formula & symmetry & case & functional & result \\
\hline
hydroxylated α-Al2O3(0001), with 15.3 bridging OH per nm² & - & Si atom (in a molecule with no bond to the surface; bonded to O and 3 C) of intact adsorbed SiMe3(OEt), coverage 0.73 per nm² & r2SCAN+rVV10 & r(Si-O) 1.67 Å; shortest Si–C bond length 1.85 Å; distance from Si to its farthest bonded C neighbor 1.87 Å; Δz above the uppermost heavy atom of the adsorbate-free surface 3.6 Å \\
rutile GeO2 & P42/mnm & F on O's site next to Si on Ge's site, charge +1, C2v symmetry & DFT-r2SCAN & shortest Si–O bond length at the defect 1.700 Å; interatomic distance d_F–Ge from the defect F, averaged over 2 adjacent Ge atoms 2.006 Å; total spin magnetic moment 0 μ_B \\